DFT results

low-density amorphous InGaZnO₄ (mass density 4.75 g/cm³) containing an H_i defect, arithmetic mean of 7 sites, each with 1 In and 2 Zn adjacent to the hydroxyl group's O atom | HSE06 (remark: a learned potential made the glass; not checked against measurements) | lowest single-hop oxygen-to-oxygen proton migration barrier, charge +1 0.77 eV
amorphous SiO₂ surface model (OH coverage = 4.1 nm⁻²), band of the antisymmetric C-H stretch of CH3 bonded to N (the lower in wavenumber of 2 such; one mode per cell) at the reacting site after the step O-H* + SiMe3(NMe2) → O-SiMe2(NMe2)* + CH4, in-plane cell area of 1.5 nm² | rev-vdW-DF2 (remark: one small patch, and a learned potential made the glass; the product may have lower forms) | d_avg of the bonds involved in the stretching mode 1.104 Å